Computed values

rhombohedral CaGaBr3 (R3c, rhombohedral) / r2SCAN meta-GGA / electron effective mass in the lightest direction 2.36 m₀ / electron effective mass in the heaviest direction 2.48 m₀ / m*_DOS,e 8.03 m₀ / energy of the next band above the CBM at the same k-point, relative to the CBM 0.13 eV / closest approach in energy of the next band to the lowest conduction band in the vicinity of the CBM 0.00 eV / effective hole mass mh* along the direction of smallest mass 1.31 m₀